| Crystal | Space group | Method | Excess enthalpy over a mechanical mixture of I4̄3d Ge₃N₄ and I4̄3d Si₃N₄ [meV atom⁻¹] |
|---|---|---|---|
| SiGe₂N₄ | I4̄2d, tetragonal | MACE-MPA-0 (machine-learned potential) | 4.952 |
| Si₅GeN₈ | I4̄, tetragonal | PBEsol | 3.618 |